First-principles data

Pb₂HfTiO₆ (lead hafnium titanium oxide) in #38 was studied in PBEsol (remark: without LO-TO splitting), where its highest zone-center phonon frequency equals 790 cm-1.